Calculated properties

## Mn diffusion along the Σ9 (114)[1-10] symmetric tilt grain boundary in fcc Cu
DFT (PBEsol) results
remark: the same calculation in r2SCAN missed its lab check
activation energy including any defect formation (along [1-10]): 1.78 eV
activation energy including any defect formation (along [22-1]): 1.91 eV